With LAK ΔSCF on r2SCAN geometries, we obtain for an In atom (neighbours O at 2.04, 2.05, 2.05 and 2.16 Å; nearest metal Zn at 3.21 Å; 2.32 Å from the defect) at an O vacancy (charge +2; the missing O was bonded to 3 In and 1 Ga; nearest metals Ga at 2.1 Å, In at 2.3 Å, In at 2.6 Å, In at 2.6 Å and Ga at 3.3 Å) in low-density a-InGaZnO₄ (ρ = 5.53 g/cm³) (remark: not checked against measurements; a learned potential made the glass; includes a lasting rearrangement of the glass; without the cell's charged background, about 0.2 eV higher per unit of positive charge) an In 3d XPS binding energy shift vs. the mean over In atoms in the defect-free film of 0.60 eV.